- 1T-HfS2 (P-3m1), interstitial Pd: r²SCAN+rVV10 (remark: this charge state isn't settled) net atomic charge of Pd from Bader analysis, defect charge state +2 0.57 e
- ordered Mg₀.₂₅Zn₀.₇₅Se (P-43m), interstitial Pd (Pdᵢ), alloy with an ordered atomic arrangement: r2SCAN (remark: this charge state isn't settled) net atomic charge of Pd from Bader analysis, defect charge state +2 0.24 e